Simulation summary

LAK on r²SCAN geometries gives an O atom (bonded to 2 In and 1 Ga; 3.17 Å from the defect) at an O vacancy holding one H (charge +1; as H on metal; the missing O was bonded to 2 In and 1 Ga; nearest metals Ga at 1.9 Å, In at 2.3 Å, In at 2.6 Å, Zn at 2.8 Å and In at 3.1 Å) in melt-quenched amorphous InGaZnO$_4$ (quench rate 270 K/ps) (remark: such values missed their lab check; a learned potential made the glass) a ¹⁷O quadrupole coupling C_Q (eQV_zz/h) of 4.12 MHz.